Simulation summary

Germanium replacing phosphorus (Ge_P) in boron monophosphide (space group No. 44) (under -1.2% of biaxial strain in the (110) plane, 1 in 16) was studied in PBEsol, where its lattice parameter along the a axis equals 3.159 Å, its unit-cell parameter b equals 3.223 Å, its c lattice constant equals 4.467 Å, its average nearest-neighbor distance at the 4-coordinate dopant site equals 2.035 Å and its volume change per atom equals 0.471 %.